First-principles data

formula & system & method & remark & result \\
\hline
H at an interstitial site in amorphous Sn-Zn oxide (Sn:Zn = 1:1 at. ratio) & sample #6 (155 atoms), Fermi level at the CBM, relative to ½H$_{2}$ & DD-PBE0 & a learned potential made the glass; not checked against measurements & min. E$_{f}$ over sites (charge state +1) -0.88 eV; lowest formation energy over sites at charge -1, considering only hydride configurations at -1 0.62 eV \\
an O vacancy in amorphous In2O3 & 180-atom sample no. 2, Fermi level at the conduction band minimum, against ½O2 & HISS & a learned potential made the glass; not checked against measurements & min. E$_{f}$ over sites (charge state +2) 1.63 eV \\